According to DFT (PBEsol), ScAl2GaO6 (space group R3) has a heat of formation of -2.9 eV/atom.
According to DFT (PBE), TiW4 (space group Fmmm) (+1.6% biaxial strain in the (001) plane) has an atomic volume of 17 Å^3/atom.